Relaxed structures from a DFT study of a Si dangling bond (backed by three Si) near the interface of Al2O3 on Si(001)

They can include metastable forms and reference structures, such as a clean host or a free molecule. Learned potentials proposed many of the starting structures, and made any amorphous part.

A reaction's end (Al54H7NO93Si104), relaxed in r2SCAN:
259
Lattice="10.8885 0 0 0 10.8885 0 0.0498 0.3116 31.9149" pbc="T T T"
O 1.468 4.26 0.017
O 4.051 7.103 0.099
Si 8.378 2.585 0.549
Si 0.25 5.304 0.516
Si 5.119 5.928 0.527
Si 6.017 10.44 0.489
Si 7.751 8.775 0.629
Si 10.707 0.443 0.681
Si 2.578 3.203 0.679
Si 3.057 8.264 0.704
Si 6.879 1.345 1.841
Si 1.397 6.972 1.796
Si 6.822 6.983 1.828
Si 1.449 1.562 1.943
Si 9.582 4.173 1.867
Si 9.506 9.703 1.881
Si 4.118 4.35 1.975
Si 4.326 9.689 1.991
Si 5.532 2.852 3.145
Si 2.862 0.172 3.222
Si 8.226 5.604 3.152
Si 0.054 8.325 3.166
Si 8.224 0.147 3.345
Si 0.028 2.868 3.312
Si 2.724 5.674 3.302
Si 5.561 8.281 3.362
Si 6.878 4.23 4.534
Si 1.44 9.689 4.538
Si 4.176 1.552 4.592
Si 1.402 4.262 4.635
Si 9.579 6.97 4.555
Si 9.588 1.513 4.674
Si 4.126 6.972 4.663
Si 6.899 9.653 4.701
Si 5.515 5.575 5.937
Si 0.099 0.141 5.952
Si 5.513 0.174 5.982
Si 2.794 2.893 5.957
Si 8.218 2.907 5.969
Si 0.044 5.629 5.966
Si 8.269 8.297 6.007
Si 2.773 8.355 5.97
Si 1.44 1.516 7.321
Si 6.878 1.536 7.344
Si 4.159 4.244 7.316
Si 9.585 4.26 7.333
Si 6.87 6.933 7.327
Si 1.423 6.986 7.33
Si 4.138 9.7 7.337
Si 9.638 9.684 7.328
Si 2.784 0.162 8.701
Si 8.273 0.164 8.676
Si 0.065 2.879 8.675
Si 5.507 2.9 8.688
Si 2.807 5.615 8.668
Si 8.234 5.604 8.706
Si 0.084 8.346 8.705
Si 5.513 8.321 8.675
Si 4.155 1.526 10.029
Si 1.436 4.251 10.013
Si 9.595 6.998 10.04
Si 6.911 9.678 10.018
Si 9.608 1.523 10.079
Si 6.878 4.239 10.063
Si 4.161 6.961 10.06
Si 1.423 9.702 10.086
Si 5.571 0.185 11.339
Si 2.78 2.874 11.37
Si 8.213 2.868 11.435
Si 0.072 5.629 11.352
Si 5.563 5.628 11.429
Si 2.788 8.322 11.413
Si 8.248 8.339 11.434
Si 0.066 0.165 11.479
Si 4.196 4.196 12.687
Si 9.573 4.309 12.701
Si 4.23 9.711 12.653
Si 6.873 1.479 12.826
Si 1.443 1.56 12.803
Si 1.399 6.957 12.761
Si 6.928 6.983 12.842
Si 9.557 9.699 12.857
Si 2.953 0.183 14.023
Si 2.842 5.553 13.978
Si 5.501 2.867 14.142
Si 10.89 2.985 14.06
Si 5.549 8.428 14.097
Si 8.293 5.586 14.216
Si 0.034 8.302 14.174
Si 8.188 0.157 14.295
Si 4.176 6.968 15.253
Si 1.577 9.716 15.28
Si 1.486 4.245 15.354
Si 9.561 1.686 15.514
Si 6.875 4.175 15.519
Si 4.154 1.536 15.575
Si 9.585 6.95 15.699
Si 6.771 9.67 15.731
Si 0.458 0.526 16.436
Si 2.176 2.324 16.519
Si 5.649 5.811 16.619
Si 2.711 8.162 16.59
Si 0.537 5.847 16.741
H 10.073 9.201 16.745
Si 7.993 2.716 17.047
Si 5.616 0.439 17.092
O 1.556 7.095 17.138
Si 7.863 8.027 17.092
O 6.781 6.809 17.335
N 10.319 10.014 17.304
O 7.001 1.369 17.521
H 4.819 5.231 17.694
H 9.481 10.382 17.743
O 3.579 8.756 17.81
H 0.403 0.978 17.877
H 0.081 9.735 18.068
O 2.161 2.432 18.198
O 0.446 5.091 18.194
O 8.307 3.339 18.485
O 8.319 8.66 18.512
O 5.226 0.356 18.744
Al 1.577 0.896 19.229
Al 1.051 3.661 19.233
O 1.361 10.053 19.255
Al 7.012 0.874 19.429
Al 3.736 8.259 19.453
O 8.78 0.567 19.597
O 2.478 4.706 19.622
O 5.431 7.629 19.601
O 0.364 2.107 19.77
O 5.403 4.712 19.814
Al 1.144 6.074 19.753
O 7.919 5.608 19.874
Al 6.257 6.162 20.022
O 2.232 7.505 20.006
Al 8.581 9.579 20.032
O 10.674 7.236 20.094
Al 7.634 3.771 20.15
O 6.576 2.294 20.319
Al 4.427 0.202 20.421
Al 0.84 8.79 20.398
O 6.888 10.18 20.43
O 2.869 1.028 20.468
Al 9.825 1.59 20.636
Al 3.895 4.437 20.574
O 0.223 4.72 20.556
Al 9.127 6.607 20.725
O 4.258 9.394 20.713
O 10.136 9.616 20.843
Al 5.989 8.685 21.023
O 8.073 8.083 21.14
O 9.057 3.118 21.173
O 4.107 3.026 21.609
O 6.086 6.635 21.78
O 5.197 0.733 21.935
Al 2.765 1.909 22.019
O 3.409 5.497 22.01
O 10.584 0.921 22.063
Al 5.829 2.499 22.07
O 6.914 4.058 22.057
Al 10.45 4.416 22.149
O 1.367 9.226 22.128
O 9.081 5.673 22.256
O 1.492 3.139 22.353
Al 10.615 10.034 22.547
Al 4.646 6.466 22.765
O 6.198 9.126 22.778
O 7.354 1.662 22.902
Al 8.209 8.43 22.931
Al 6.658 10.923 22.896
Al 8.315 3.113 22.976
Al 2.174 4.645 22.976
O 0.722 5.607 23.058
Al 7.218 5.566 23.111
O 9.996 8.296 23.209
O 2.151 0.917 23.326
O 3.971 7.958 23.278
O 8.35 10.209 23.256
Al 2.424 8.772 23.42
Al 0.405 1.799 23.528
O 10.058 3.164 23.46
O 5.286 2.734 23.963
O 5.484 5.567 23.992
Al 10.906 6.981 23.964
O 7.645 7.133 23.982
O 7.937 4.334 24.321
Al 4.977 9.185 24.291
O 10.736 10.822 24.265
O 2.988 4.119 24.424
O 5.743 10.833 24.51
O 1.464 7.843 24.587
Al 4.746 4.203 24.712
O 3.205 9.784 24.704
Al 9.116 10.493 24.851
Al 2.15 0.452 25.085
Al 5.076 1.427 25.088
O 1.034 2.056 25.307
O 10.244 6.149 25.366
Al 8.86 5.054 25.6
O 3.446 1.582 25.703
Al 7.385 7.674 25.669
O 5.696 8.288 25.662
O 8.532 9.052 25.705
Al 2.308 3.166 25.858
O 8.557 0.622 26.195
Al 1.985 8.433 26.216
O 1.438 10.218 26.434
O 4.483 4.346 26.489
O 1.842 4.92 26.536
O 7.712 6.089 26.458
O 5.873 2.027 26.563
O 9.863 4.217 26.819
O 3.457 7.439 26.772
Al 0.274 5.736 26.919
Al 3.377 5.702 27.068
Al 7.348 1.376 27.183
O 0.786 7.515 27.191
Al 5.171 8.109 27.43
Al 8.22 9.751 27.374
O 2.722 2.899 27.741
Al 4.718 2.866 27.679
O 7.247 8.283 27.689
Al 0.405 10.859 27.739
Al 9.667 2.973 28.002
O 9.932 9.72 27.96
O 7.956 2.646 28.19
Al 7.609 6.583 28.183
O 7.041 10.887 28.214
O 10.612 1.514 28.34
O 5.647 6.541 28.27
O 4.673 9.424 28.394
O 9.43 6.882 28.539
Al 10.634 8.129 28.494
O 0.515 5.221 28.684
O 4.423 1.353 28.77
Al 2.695 1.539 28.947
Al 1.902 4.19 28.901
O 3.309 5.279 28.853
O 1.794 10.935 28.927
O 5.593 3.775 28.96
Al 5.447 10.756 29.123
O 7.956 5.22 29.303
Al 4.995 5.398 29.421
Al 7.274 3.635 29.54
Al 9.81 5.404 29.623
O 9.907 3.512 29.688
O 1.643 2.683 29.906
O 0.566 8.578 29.892
Al 10.846 2.068 30.185
Al 1.407 9.939 30.373
O 5.714 10.934 30.837
O 0.397 0.423 31.031
O 5.534 5.553 31.033
O 7.538 3.16 31.16
O 10.298 6.02 31.164
H 8.223 8.714 31.158
H 3.449 2.899 31.514
O 2.642 9.623 31.486
O 9.794 1.987 31.883

A reaction's end (Al54H7NO93Si104), relaxed in r2SCAN:
259
Lattice="10.8885 0 0 0 10.8885 0 0.0498 0.3116 31.9149" pbc="T T T"
O 1.451 4.243 0.032
O 4.038 7.093 0.101
Si 8.37 2.579 0.544
Si 0.239 5.294 0.521
Si 5.109 5.921 0.528
Si 6.009 10.429 0.489
Si 7.739 8.762 0.629
Si 10.698 0.441 0.675
Si 2.565 3.188 0.683
Si 3.047 8.255 0.708
Si 6.869 1.336 1.835
Si 1.386 6.962 1.796
Si 6.81 6.973 1.831
Si 1.436 1.55 1.947
Si 9.567 4.164 1.868
Si 9.497 9.694 1.872
Si 4.107 4.339 1.972
Si 4.317 9.678 1.993
Si 5.518 2.838 3.141
Si 2.847 0.156 3.222
Si 8.209 5.59 3.152
Si 0.038 8.313 3.161
Si 8.21 0.134 3.338
Si 0.012 2.855 3.311
Si 2.711 5.659 3.299
Si 5.548 8.268 3.364
Si 6.861 4.215 4.531
Si 1.424 9.672 4.535
Si 4.16 1.537 4.588
Si 1.387 4.247 4.631
Si 9.563 6.956 4.551
Si 9.571 1.499 4.669
Si 4.111 6.956 4.66
Si 6.886 9.641 4.697
Si 0.079 0.124 5.947
Si 5.497 5.559 5.934
Si 5.495 0.158 5.978
Si 2.776 2.875 5.953
Si 8.199 2.889 5.965
Si 0.026 5.612 5.961
Si 2.754 8.336 5.966
Si 8.252 8.281 6.002
Si 1.419 1.496 7.315
Si 6.859 1.518 7.339
Si 4.14 4.225 7.309
Si 9.565 4.242 7.327
Si 6.852 6.918 7.321
Si 1.405 6.966 7.326
Si 4.118 9.681 7.33
Si 9.618 9.666 7.323
Si 2.759 0.138 8.693
Si 8.249 0.142 8.67
Si 0.04 2.855 8.669
Si 5.486 2.881 8.681
Si 2.786 5.591 8.662
Si 8.213 5.586 8.699
Si 0.064 8.325 8.697
Si 5.49 8.301 8.669
Si 4.13 1.505 10.014
Si 1.411 4.227 10.005
Si 9.572 6.982 10.033
Si 6.883 9.66 10.013
Si 9.583 1.497 10.075
Si 6.856 4.223 10.054
Si 4.142 6.936 10.052
Si 1.4 9.675 10.082
Si 5.54 0.171 11.331
Si 0.048 5.608 11.341
Si 2.755 2.847 11.357
Si 8.186 2.848 11.423
Si 5.543 5.606 11.426
Si 2.767 8.291 11.404
Si 8.217 8.316 11.426
Si 0.034 0.132 11.474
Si 4.21 9.678 12.639
Si 4.169 4.166 12.672
Si 9.546 4.289 12.684
Si 1.421 1.524 12.786
Si 6.835 1.473 12.815
Si 1.383 6.921 12.755
Si 6.91 6.957 12.843
Si 9.52 9.67 12.854
Si 10.863 2.961 14.032
Si 2.825 5.511 13.975
Si 2.906 11.007 14.013
Si 5.459 2.852 14.145
Si 5.527 8.408 14.091
Si 8.271 5.55 14.216
Si 10.871 8.237 14.156
Si 8.13 11.026 14.273
Si 4.153 6.945 15.234
Si 1.455 4.211 15.349
Si 1.488 9.665 15.269
Si 9.503 1.681 15.477
Si 6.822 4.182 15.527
Si 4.127 1.475 15.552
Si 9.57 6.895 15.703
Si 6.74 9.649 15.731
H 9.825 9.43 16.24
Si 0.523 0.635 16.269
H 9.344 9.964 16.442
Si 2.184 2.309 16.541
Si 2.688 8.124 16.579
Si 5.645 5.858 16.654
Si 0.525 5.799 16.769
Si 7.948 2.729 17.047
Si 5.596 0.421 17.106
O 1.543 7.054 17.144
Si 7.912 8.036 17.077
O 6.782 6.851 17.372
O 6.99 1.355 17.514
H 4.813 5.278 17.726
O 3.628 8.693 17.743
H 0.203 10.02 18.026
N 0.212 11.031 17.961
O 2.131 2.313 18.198
O 0.477 5.02 18.21
H 10.192 0.467 18.304
O 8.473 8.703 18.442
O 8.253 3.363 18.477
O 5.191 0.386 18.743
Al 1.566 0.713 19.28
Al 1.102 3.567 19.266
Al 7.031 0.89 19.426
Al 3.51 8.513 19.477
O 1.904 9.813 19.463
O 8.804 0.617 19.613
O 2.532 4.616 19.603
O 5.343 7.69 19.648
O 0.39 2.028 19.799
O 5.475 4.72 19.83
Al 1.183 5.995 19.767
O 7.91 5.657 19.859
Al 6.24 6.245 19.997
Al 8.654 9.598 19.982
O 10.708 7.175 20.115
O 2.267 7.387 20.081
Al 7.563 3.824 20.151
O 6.569 2.296 20.325
O 6.928 10.179 20.342
Al 4.424 0.292 20.441
O 2.864 1.099 20.488
Al 0.913 8.676 20.459
Al 3.948 4.437 20.576
O 0.295 4.647 20.578
Al 9.824 1.637 20.679
Al 9.126 6.627 20.715
O 10.273 9.664 20.737
O 4.266 9.495 20.764
Al 5.939 8.777 20.973
O 8.156 8.133 21.11
O 9.043 3.159 21.164
O 4.14 3.038 21.632
O 6.143 6.625 21.787
O 5.241 0.754 21.952
Al 2.782 1.937 22.046
O 3.437 5.494 22.007
O 10.56 0.93 22.101
Al 5.853 2.51 22.095
O 6.916 4.065 22.065
Al 10.456 4.446 22.153
O 9.094 5.689 22.242
O 1.38 9.18 22.174
O 1.514 3.143 22.406
Al 10.653 10.034 22.535
Al 4.68 6.478 22.738
O 6.234 9.149 22.744
O 7.383 1.682 22.922
Al 8.202 8.452 22.901
Al 6.688 10.945 22.923
Al 8.328 3.141 22.972
Al 2.193 4.668 22.982
O 0.738 5.633 23.05
Al 7.225 5.589 23.096
O 10.003 8.313 23.179
O 2.16 0.911 23.323
O 4.006 7.966 23.273
O 8.374 10.225 23.262
Al 0.426 1.831 23.528
O 10.072 3.191 23.453
Al 2.452 8.754 23.451
O 5.301 2.743 23.98
O 5.496 5.587 23.992
Al 10.915 7.005 23.957
O 7.667 7.155 23.972
O 7.95 4.361 24.313
Al 4.999 9.19 24.285
O 10.785 10.794 24.278
O 3.001 4.144 24.438
O 5.758 10.836 24.516
O 1.481 7.833 24.61
Al 4.765 4.222 24.715
O 3.224 9.78 24.718
Al 9.157 10.483 24.853
Al 2.139 0.441 25.078
Al 5.076 1.428 25.093
O 1.036 2.065 25.305
O 10.261 6.163 25.361
Al 8.874 5.07 25.593
O 3.443 1.577 25.689
Al 7.406 7.683 25.658
O 5.718 8.297 25.657
O 8.563 9.049 25.714
Al 2.324 3.161 25.852
O 8.575 0.616 26.193
Al 2.002 8.435 26.233
O 1.454 10.218 26.449
O 4.506 4.352 26.494
O 7.728 6.102 26.455
O 5.876 2.017 26.569
O 1.855 4.913 26.566
O 9.876 4.229 26.813
O 3.476 7.442 26.773
Al 0.285 5.745 26.919
Al 3.401 5.706 27.069
Al 7.361 1.374 27.174
O 0.8 7.519 27.206
Al 5.194 8.116 27.426
Al 8.236 9.755 27.375
O 2.745 2.892 27.732
Al 4.733 2.869 27.683
O 7.254 8.293 27.692
Al 0.417 10.864 27.744
Al 9.677 2.98 27.992
O 9.945 9.726 27.973
O 7.966 2.652 28.173
Al 7.618 6.592 28.181
O 7.057 10.893 28.216
O 10.624 1.523 28.333
O 5.66 6.546 28.27
O 4.684 9.43 28.386
O 9.434 6.894 28.548
Al 10.644 8.134 28.505
O 0.515 5.227 28.687
O 4.436 1.357 28.779
Al 2.708 1.544 28.949
Al 1.91 4.197 28.861
O 3.322 5.28 28.851
O 1.804 10.942 28.936
O 5.607 3.777 28.961
Al 5.459 10.759 29.119
O 7.962 5.223 29.299
Al 5.007 5.4 29.42
Al 7.289 3.635 29.53
Al 9.813 5.408 29.622
O 9.904 3.513 29.684
O 1.649 2.697 29.888
O 0.572 8.579 29.906
Al 10.855 2.077 30.176
Al 1.411 9.945 30.378
O 5.713 10.922 30.837
O 0.399 0.432 31.028
O 5.536 5.554 31.035
O 7.535 3.156 31.153
O 10.291 6.016 31.17
H 8.205 8.697 31.158
H 3.433 2.877 31.519
O 2.637 9.626 31.499
O 9.788 1.986 31.881

A reaction's end (Al54H7NO93Si104), relaxed in r2SCAN:
259
Lattice="10.8885 0 0 0 10.8885 0 0.0498 0.3116 31.9149" pbc="T T T"
O 1.46 4.251 0.018
O 4.042 7.095 0.095
Si 8.373 2.582 0.543
Si 0.245 5.3 0.515
Si 5.113 5.923 0.524
Si 6.011 10.435 0.484
Si 7.742 8.766 0.623
Si 10.701 0.441 0.673
Si 2.57 3.194 0.679
Si 3.05 8.258 0.7
Si 6.873 1.339 1.834
Si 1.391 6.965 1.794
Si 6.814 6.976 1.826
Si 1.439 1.554 1.942
Si 9.574 4.168 1.863
Si 9.499 9.696 1.87
Si 4.111 4.342 1.971
Si 4.319 9.682 1.986
Si 5.522 2.841 3.14
Si 8.214 5.593 3.149
Si 2.85 0.16 3.219
Si 0.042 8.316 3.16
Si 8.214 0.137 3.337
Si 0.016 2.858 3.309
Si 2.715 5.663 3.298
Si 5.551 8.271 3.359
Si 6.866 4.218 4.53
Si 9.567 6.959 4.55
Si 1.427 9.677 4.535
Si 4.164 1.54 4.587
Si 1.391 4.25 4.63
Si 9.576 1.502 4.669
Si 4.116 6.961 4.659
Si 6.889 9.643 4.695
Si 0.084 0.127 5.95
Si 5.501 5.562 5.934
Si 5.499 0.16 5.977
Si 2.78 2.878 5.953
Si 8.204 2.892 5.965
Si 0.03 5.615 5.96
Si 2.759 8.34 5.965
Si 8.255 8.283 6.002
Si 1.425 1.501 7.318
Si 6.862 1.52 7.34
Si 4.144 4.228 7.311
Si 9.57 4.245 7.327
Si 6.856 6.919 7.323
Si 1.411 6.967 7.325
Si 4.123 9.684 7.33
Si 9.621 9.668 7.325
Si 2.767 0.142 8.695
Si 8.252 0.145 8.673
Si 0.046 2.862 8.671
Si 5.49 2.883 8.683
Si 2.79 5.593 8.666
Si 8.217 5.586 8.701
Si 0.069 8.325 8.695
Si 5.493 8.303 8.671
Si 4.137 1.509 10.023
Si 1.416 4.231 10.015
Si 9.58 6.979 10.032
Si 6.885 9.661 10.016
Si 9.587 1.504 10.074
Si 6.86 4.222 10.058
Si 4.146 6.939 10.057
Si 1.405 9.677 10.077
Si 5.546 0.17 11.341
Si 2.757 2.846 11.368
Si 8.193 2.849 11.431
Si 0.052 5.61 11.354
Si 5.55 5.608 11.429
Si 2.767 8.295 11.406
Si 8.229 8.316 11.42
Si 0.042 0.137 11.465
Si 4.201 9.687 12.644
Si 4.172 4.171 12.678
Si 9.55 4.289 12.7
Si 1.424 1.514 12.795
Si 6.854 1.462 12.827
Si 1.37 6.945 12.766
Si 6.933 6.953 12.838
Si 9.534 9.673 12.843
Si 10.853 2.932 14.041
Si 2.819 5.528 13.967
Si 2.879 10.982 14.041
Si 5.47 2.844 14.14
Si 5.548 8.414 14.06
Si 8.301 5.574 14.237
Si 10.869 8.274 14.18
Si 8.168 11.013 14.288
Si 4.176 6.958 15.203
Si 1.444 4.211 15.326
Si 1.459 9.669 15.353
Si 4.127 1.472 15.544
Si 9.519 1.652 15.531
Si 6.845 4.167 15.506
Si 9.578 6.968 15.74
Si 6.742 9.657 15.712
Si 0.571 0.687 16.34
Si 2.22 2.357 16.546
Si 5.619 5.808 16.607
Si 2.722 8.115 16.568
Si 0.54 5.807 16.741
Si 7.955 2.721 17.044
Si 5.597 0.421 17.093
O 1.693 6.932 17.114
Si 7.825 8.031 17.074
O 6.737 6.807 17.339
O 6.969 1.374 17.513
N 10.722 8.907 17.543
H 9.997 9.61 17.605
H 4.763 5.229 17.664
H 0.325 0.485 17.804
O 3.586 8.73 17.779
H 0.65 9.325 17.997
H 10.412 8.155 18.148
O 2.209 2.406 18.216
O 0.434 5.06 18.201
O 8.268 3.354 18.475
O 8.223 8.711 18.492
O 5.215 0.347 18.744
Al 1.066 3.651 19.236
Al 1.642 0.904 19.274
Al 7.008 0.892 19.423
Al 3.719 8.31 19.447
O 1.582 10.069 19.362
O 8.769 0.588 19.592
O 2.506 4.697 19.596
O 5.418 7.662 19.599
O 0.344 2.073 19.668
O 5.433 4.73 19.8
Al 1.169 6.06 19.757
O 7.928 5.637 19.864
Al 6.266 6.2 19.988
O 2.236 7.505 19.998
Al 8.589 9.624 19.998
Al 7.611 3.796 20.144
O 10.687 7.217 20.104
O 6.561 2.305 20.318
Al 4.438 0.222 20.436
Al 0.878 8.804 20.407
O 2.92 1.117 20.495
O 6.886 10.217 20.457
Al 9.828 1.606 20.607
Al 3.921 4.46 20.565
O 0.278 4.692 20.573
Al 9.121 6.637 20.728
O 4.26 9.417 20.73
O 10.168 9.633 20.795
Al 5.992 8.706 21.02
O 9.06 3.134 21.147
O 8.086 8.117 21.127
O 4.145 3.086 21.644
O 6.098 6.655 21.762
O 5.185 0.762 21.961
O 10.616 0.94 22.025
O 6.93 4.074 22.047
O 3.407 5.532 21.989
Al 2.838 1.934 22.067
Al 5.847 2.52 22.078
Al 10.454 4.441 22.148
O 1.37 9.229 22.14
O 9.091 5.689 22.246
O 1.531 3.133 22.371
Al 10.621 10.053 22.524
Al 4.656 6.487 22.747
O 6.212 9.138 22.779
O 7.367 1.678 22.893
Al 8.21 8.452 22.922
Al 6.668 10.937 22.882
Al 8.332 3.125 22.958
Al 2.188 4.662 22.965
O 0.73 5.62 23.055
Al 7.227 5.581 23.102
O 10 8.311 23.19
O 8.365 10.231 23.238
O 2.182 0.909 23.329
O 3.983 7.977 23.276
O 10.075 3.174 23.436
Al 2.435 8.789 23.427
Al 0.433 1.813 23.501
O 5.309 2.751 23.973
O 5.494 5.582 23.972
Al 10.914 7.001 23.956
O 7.657 7.147 23.972
O 10.741 10.848 24.239
O 7.955 4.348 24.307
Al 4.992 9.197 24.292
O 3.005 4.143 24.417
O 5.759 10.845 24.508
O 1.472 7.856 24.585
Al 4.761 4.223 24.708
O 3.218 9.784 24.727
Al 9.127 10.513 24.836
Al 2.165 0.467 25.089
Al 5.094 1.438 25.09
O 1.052 2.072 25.291
O 10.252 6.166 25.359
Al 8.871 5.067 25.592
O 3.463 1.598 25.701
Al 7.399 7.686 25.66
O 5.71 8.295 25.657
O 8.542 9.069 25.689
Al 2.32 3.184 25.848
O 8.568 0.633 26.19
Al 2.002 8.452 26.209
O 7.719 6.098 26.449
O 1.439 10.237 26.427
O 4.493 4.361 26.485
O 1.85 4.932 26.53
O 5.886 2.038 26.566
O 9.874 4.23 26.811
O 3.47 7.45 26.767
Al 0.283 5.752 26.914
Al 3.384 5.715 27.062
Al 7.361 1.387 27.181
O 0.801 7.53 27.186
Al 5.183 8.117 27.423
Al 8.23 9.765 27.361
O 2.731 2.91 27.735
Al 4.726 2.876 27.674
O 7.263 8.294 27.677
Al 0.41 10.871 27.736
Al 9.678 2.988 27.997
O 9.94 9.73 27.953
O 7.968 2.659 28.186
Al 7.619 6.593 28.175
O 7.053 10.897 28.209
O 10.619 1.527 28.334
O 5.66 6.555 28.269
O 4.684 9.435 28.382
O 9.443 6.889 28.526
Al 10.643 8.14 28.485
O 0.524 5.231 28.678
O 4.431 1.363 28.765
O 3.317 5.29 28.846
Al 2.702 1.548 28.94
Al 1.911 4.2 28.892
O 1.802 10.944 28.922
O 5.601 3.786 28.953
Al 5.456 10.765 29.116
O 7.965 5.231 29.299
Al 5.003 5.409 29.415
Al 7.281 3.646 29.534
Al 9.819 5.414 29.617
O 9.916 3.522 29.685
O 1.65 2.692 29.898
O 0.566 8.587 29.888
Al 10.852 2.077 30.18
Al 1.411 9.946 30.368
O 5.712 10.933 30.832
O 0.4 0.43 31.024
O 5.536 5.554 31.03
O 7.538 3.163 31.153
O 10.301 6.026 31.162
H 8.21 8.703 31.152
H 3.44 2.885 31.516
O 2.639 9.621 31.484
O 9.79 1.986 31.875
